Calculated properties

compound & space group & system & experimental value & functional & remark & result \\
\hline
RbSn2AsBr2 & P-6m2 & Se substituting for Br, 1 in 8 & - & PBEsol & doubtful: the moment doesn't fit the electron count, so bands are partly filled on this k-mesh & calculated HOMO-LUMO energy gap ΔEHL 0.000 eV \\
rock-salt PbTe & Fm-3m & (001) surface, 13.1 Å film & PbTe (Fm-3m): ionisation energy 4.9 eV (photoemission threshold) & LDA & - & ionization potential (IP) 4.94 eV \\
alpha-LiAlO2 & R-3m & (11-20) surface, 5.6 Å film & - & CHGNet 0.3.0 (machine-learned potential) & - & specific surface energy 1.42 J m-2 \\
ordered Sr0.125Ca0.875 & P-6m2 & - & - & PBEsol & - & Hill-averaged shear modulus GH 9.65 GPa; E_VRH 24.36 GPa; largest normal-mode wavenumber at the simulation cell's Brillouin-zone center 154.3 cm-1; mixing enthalpy (reference states: Sr and Ca, both in space group P63/mmc) 7.069 meV per atom; Hill-averaged Poisson ratio 0.262; longitudinal wave velocity of the polycrystalline aggregate 4.060 km s⁻¹ \\
ordered In0.5Al0.5Sb & R3m & silicon-on-aluminum substitution, biaxial ε∥ = +0.75% in (0001) ({111} in cubic indices), 1/7 substitution & - & PET-MAD-S 1.6 (machine-learned potential) & - & substitutional energy 1.22 eV \\
(001)-oriented lacunar spinel GaTa4Se8 surface & - & 5.2 Å slab & - & PET-OMat-S (machine-learned potential) & - & specific surface energy 0.27 J m-2 \\
MnGa & - & (110) slab, film thickness ~9 Å, {100}-oriented with respect to the parent cubic axes, Sn in place of the outermost Ga & - & LDA & - & magnetization M 1.19 Bohr magnetons per atom \\
AuBi2 & - & (111) slab, around 8 Å in thickness & - & RPBE & - & DOS near EF (about ±0.2 eV) 0.436 states/eV per atom \\
HfZrSeS5 & Pm & sheet, 2 layers & - & LDA & - & conduction band minimum below the vacuum level 5.21 eV \\
Ba3ZnP2S & P4/mmm & - & - & HSE06@PBE & - & calculated Eg (direct) 1.513 eV \\
ordered Hf0.5Zr0.5S2 & - & neutral missing sulfur atom (next to 2 Hf and 1 Zr) in a sheet, 36-atom supercell & - & PBEsol & - & z_max − z_min of the atomic positions 3.108 Å; average displacement of first-nearest-neighbor atoms away from the defect site 0.385 Å; maximum change in position of a host atom 0.386 Å \\
ordered AlTe0.25Se0.25S0.5 & - & neutral missing selenium atom in a sheet, 32-atom supercell, elemental reference states & - & MACE-MPA-0 (machine-learned potential) & - & ΔEf 3.21 eV \\
ZrTiSi4 & F222 & - & - & RPBE & - & DOS near EF (about ±0.4 eV) 0.361 states/eV per atom \\
CaCN2 & R-3m & (11-20) surface, 7.4 Å film & - & PBE & - & specific surface energy 0.60 J m-2 \\
ordered W0.5Mo0.5O3 & P4cc & - & - & r2SCAN & doubtful & orientationally averaged effective hole mass (harmonic average) 1.777 m₀ \\
Gd2Bi4O8ICl & I4/mmm & - & - & MACE-MPA-0 (machine-learned potential) & - & incompressibility 70 GPa \\
K2NaAlAsP & Ima2 & - & - & HSE06@PBE & - & calculated VBM–CBM gap 1.93 eV \\
BiSbTe2Se & R3m & - & - & r²SCAN+rVV10 & doubtful: it includes the strain energy of another functional's geometry & formation energy from the elements -0.23 eV per atom \\
(010)-oriented Ta2O5 surface & Pmmn & 13.0 Å slab & - & SevenNet-0 (machine-learned potential) & - & specific surface energy 0.61 J m-2 \\
KMnBi & P4/nmm & neutral bismuth-on-manganese antisite defect, 24-atom supercell & - & r2SCAN & - & average displacement of first-nearest-neighbor atoms away from the defect site 0.291 Å; maximum change in position of a host atom 0.291 Å \\
BaScGeSi & Amm2 & (010) surface, 4.3 Å film & - & PBE & - & work function Φ 3.14 eV \\
CaPd2As2 & I4/mmm & - & - & PET-OMAD-S (machine-learned potential) & - & formation energy from the elements -0.76 eV per atom \\
YGaAlN3 & Cm & - & - & SevenNet-0 (machine-learned potential) & - & formation energy from the elements -1.13 eV per atom \\
(110)-oriented NaCl-type CaSe surface & - & 6.3 Å slab & - & LDA & - & ionization potential (IP) 4.13 eV \\
(11-20)-oriented ordered Si0.5Ge0.5 surface & P3m1 & d_slab = 7.9 Å, hydrogen termination & - & LDA & - & conduction band minimum below the vacuum level 3.57 eV \\
GeAs & - & sheet & - & HSE06@PBE & - & calculated VBM–CBM gap 2.13 eV \\
AgIn & P-6m2 & (11-20) surface, 4.9 Å film & - & PBE & - & work function Φ 4.25 eV \\
MoP2 & C2/m & (100) surface, 11.1 Å film & - & PBEsol & - & specific surface energy 1.73 J m-2 \\
(11-20)-oriented rhombohedral Bi surface & R-3m & 11.3 Å slab & Bi (phase not stated): mean surface energy 0.521 J/m² (512 K, in vacuum or argon) & PBEsol & - & specific surface energy 0.44 J m-2 \\
(100)-oriented NbPSe surface & Immm & 6.9 Å slab & - & PBEsol & - & work function Φ 4.82 eV \\
Cd2Hg2MgZnTe6 & C2 & - & - & LDA & doubtful: the gap is so narrow that the bands may be inverted & me* 0.03 m₀ \\
TiVO4 & Cmmm & - & - & PBEsol & - & formation energy from the elements -2.76 eV per atom \\